According to OFR2, CoCu in Amm2 has a density of states within about 0.2 eV of the Fermi energy of 0.863 states/eV per atom, a DOS spin polarization near E_F of -63.32 % and a largest on-site spin moment of 1.654 μ_B.